formula, space group, method, strongest infrared line [cm-1], strongest infrared line's intensity [km/mol], total infrared intensity [km/mol], highest polar longitudinal frequency [cm-1], experiment
In2S3, P61, r2SCAN+rVV10 and r2SCAN, 276, 394, 1608, 361, -
AgFe3(SO4)2(OH)6, R-3m, r2SCAN+U and HSE06, 3525, 4970, 22784, 3588, -
GaPSe3S, P1, r2SCAN+rVV10 and r2SCAN, 509, 381, 1631, 531, -
rhombohedral CrCl3, -, r2SCAN+U+rVV10 and HSE06, 316, 541, 662, 394, -
GdF3, Pnma, r2SCAN and HSE06, 221, 330, 1178, 496, -
AgMnO2, C2/m, r2SCAN+U and HSE06, 493, 1248, 2300, 703, -
wurtzite GaN, P63mc, r2SCAN, 554, 1158, 1797, 739, zone-centre LO phonon = 744 cm⁻¹ (298 K)
Bi2CuSbO6, P21/c, r2SCAN, 440, 829, 9180, 645, -
Pb2O3, R-3, r2SCAN, 409, 1335, 3832, 541, -
clinopyroxene CaZnGe2O6, C2/c, r2SCAN, 319, 1133, 5916, 872, -
FeSnWO6, C2/c, r2SCAN+U and HSE06, 572, 1899, 10684, 833, -
MgCrO4, C2/m, r2SCAN, 763, 558, 3712, 1087, -
BaLaAuS3, Cmcm, r2SCAN+rVV10 and r2SCAN, 167, 785, 2208, 280, -
NaO2, Pnnm, r2SCAN and HSE06, 208, 75.9, 245, 339, -
Ca2Hf3S8, C2/m, r2SCAN, 171, 2131, 7613, 368, -
SrNiPdO4, Imma, r2SCAN+U and HSE06, 470, 1050, 3765, 678, -
rocksalt LiCl, Fm-3m, r2SCAN, 192, 692, 692, 400, "zone-centre LO phonon = 398 cm⁻¹ (derived from TO frequency and measured dielectric constants, Lyddane-Sachs-Teller relation)"
Y2Te3, C2/m, r2SCAN+rVV10 and r2SCAN, 133, 378, 1574, 204, -
CaAgFeF6, P42nm, r2SCAN+U and HSE06, 433, 718, 2693, 559, -
MnIn2GaO6, P1, r2SCAN+U and HSE06, 466, 1572, 7651, 686, -
CsH3P2O6, P-1, r2SCAN, 1785, 5400, 22382, 2920, -
Mg5Ni3O8, R-3m, r2SCAN+U and HSE06, 406, 5783, 9287, 685, -
Ag2SO3, P21/c, r2SCAN, 963, 872, 2621, 1031, -
Tl3BSe3, P21/m, r2SCAN+rVV10 and r2SCAN, 708, 737, 2249, 729, -